When an In atom (bonded to 5 O at 2.04 to 2.29 Å) in amorphous In-Zn oxide (In:Zn = 5:1) (defect-free, quenched sample 4) is calculated with LAK on r2SCAN geometries (remark: such values missed their lab check, which had only other elements; a learned potential made the glass), the C_Q(¹¹⁵In) is -191 MHz.

When an In atom (neighbours O at 2.13, 2.15, 2.19 and 2.20 Å; H at 1.74 Å; nearest metal Zn at 3.15 Å; 1.74 Å from the defect) at an O vacancy holding two H (charge 0; as two H on metals; the missing O was bonded to 1 In and 2 Zn; nearest metals Zn at 2.0 Å, In at 2.1 Å, Zn at 2.3 Å, In at 3.4 Å and In at 3.4 Å) in indium zinc oxide (amorphous, 2 In per 1 Zn) is calculated with DFT (r2SCAN) (remark: such values missed their lab check, which had only other elements; a learned potential made the glass), the C_Q(¹¹⁵In) is -262 MHz and the electric field gradient asymmetry parameter is 0.36.

When an In atom (bonded to 6 O at 2.12 to 2.34 Å) in amorphous In-Ga-Zn oxide (In:Ga:Zn = 3:1:1) (defect-free, quenched sample 5) is calculated with r2SCAN with semicore states (remark: such values missed their lab check, which had only other elements; a learned potential made the glass), the C_Q(¹¹⁵In) is -106 MHz.

When an In atom (bonded to 6 O; 2.72 Å from the defect) at interstitial H (charge -1; as a hydroxyl; nearest metals In at 2.5 Å, In at 2.5 Å, In at 2.7 Å, Zn at 2.8 Å and In at 2.9 Å) in indium zinc oxide (amorphous, 1 In per 1 Zn) is calculated with DFT (r2SCAN) (remark: such values missed their lab check, which had only other elements; a learned potential made the glass; it may ionize in a larger cell; metals trap two of the electrons, and in HSE06 such forms are almost never as stable as charge +1), the C_Q(¹¹⁵In) is 193 MHz and the electric field gradient asymmetry parameter is 0.48.